Computed values

TaNbN₂ (space group Imm2, no. 44) by SevenNet-l3i5 (machine-learned potential) => lowest optical phonon at the zone centre (negative if imaginary) 162.4 cm⁻¹
ZrOSe(1 0 0) surface (space group P4/nmm, no. 129), thickness t = 3.6 Å by PBE (remark: doubtful: it includes the strain energy of another functional's geometry) => surface energy 0.29 J/m2